DFT results

AgTiHf (space group I4mm, No. 107) was studied in DFT-PBEsol, where its energy of formation equals -0.1 eV per atom. Ba2NiO4 (space group Fd-3m) was studied in optB88-vdW (remark: doubtful: it includes the strain energy of another functional's geometry), where its energy of formation equals -1.8 eV per atom. Within r2SCAN+rVV10, AgSi2Sb2As (space group Cc, No. 9) (remark: doubtful: it includes the strain energy of another functional's geometry) is found to have an energy of formation of 0.2 eV per atom. C26H26Br2N2O3 (space group P-1, No. 2) was studied in DFT (LDA) (remark: doubtful: it includes the strain energy of another functional's geometry), where its energy of formation equals -0.1 eV per atom.